Compound & Space group & Case & Method & Remark & Result \\
\hline
C$_6$Cs$_2$N$_6$NaRu & Fm$\bar{3}$m & - & PBEsol & - & volume 21.7 Å³ per atom \\
AlCo$_3$Zn$_2$ & I4/mmm & - & PET-OMat-S (machine-learned potential) & - & bulk modulus 162 GPa \\
GeSiY & P$\bar{6}$m2 & P$\bar{6}$m2 ordering, 33% unlike pairs & r2SCAN & - & density 5.140 g/cm³; mean distance to the nearest neighbour 2.668 Å; lattice constant a 4.237 Å; lattice constant c 23.64 Å \\
CCrFe$_2$Sc & P4/mmm & - & PBEsol & - & spin polarisation near the Fermi level -39.72 %; largest spin moment on one atom 1.361 μB; shear modulus (Hill average) 98.28 GPa; Young's modulus (Hill average) 256.7 GPa; elastic constant C11 406.2 GPa; elastic constant C12 139.7 GPa \\
C$_6$Nb$_5$Ta & R32 & (0001)-plane biaxial strain: -0.5% & PBEsol & - & calculated band gap 0.00 eV \\
NbV$_2$W$_9$ & Immm & +5.4% shear deformation between [010] and [001] & HSE12s & - & density of states within about 0.4 eV of the Fermi level 0.359 states/eV per atom; energy relative to the unstrained cell 15.12 meV/atom; shear stress 5.626 GPa \\
Ba$_3$OS$_2$ & P$\bar{3}$m1 & P$\bar{3}$m1 ordering, 17% unlike pairs & r2SCAN0 & doubtful: it includes the strain energy of another functional's geometry & energy relative to the P-3m1 order with 33% unlike pairs -1.517 meV/atom \\
AsO$_8$Sc$_2$V & I$\bar{4}$ & -1% uniaxial deformation along [001] & HSE06 & - & mean transverse strain 0.233 % \\
Ta10Si6C & P-31m & - & vdW-DF-cx & doubtful: it includes the strain energy of another functional's geometry & energy of formation -0.66 eV per atom \\
BrHMnO & Pmc2$_1$ & in the HMnOCl lattice & r2SCAN & - & mean distance to the nearest neighbour 1.662 Å; mean distance from the Br site to its 6 nearest neighbours 2.649 Å \\
Pb2Sn2SeS3 & Cmmm & +1% uniaxial strain along [001] & r2SCAN & - & volume 26.4 Å³ per atom \\
Cd$_4$Mg$_2$SeTe$_5$ & Cm & in the Hg$_4$Mg$_2$SeTe$_5$ lattice & PBEsol & - & mean electron mass 0.09 electron masses \\